Q: What does vdW-DF3-opt1 give for SnSi4Ge2C3 in Cm (remark: doubtful: it includes the strain energy of another functional's geometry)?
A: The ΔHf is 0.3 eV per atom.

Q: What does DFT-PBEsol give for BaRhIrAl2 in I-4m2, no. 119 (remark: doubtful)?
A: The ωp ∥ c is 2.556 eV and the ρ × λ parallel to the c axis is 36.42 10⁻¹⁶ Ω m².

Q: What does DFT-PBEsol give for Hf2SiN in P63/mmc, no. 194 (remark: without LO-TO splitting)?
A: The ω_max(Γ) is 541 cm-1.

Q: What does DFT (LDA) give for K2BaTa2O7 in I4/mmm, no. 139?
A: The mean electronic dielectric constant ε∞ is 4.329, the mean long-wavelength refractive index is 2.080 and the birefringence Δn (ne − no) is -0.172.